We ran GAM on Sc5Bi3SbTe (Cm) (remark: doubtful: it includes the strain energy of another functional's geometry) and found that its enthalpy of mixing ΔH_mix from the I4/m end members Sc5Bi4Te and Sc5Sb4Te is 1.660 meV/atom.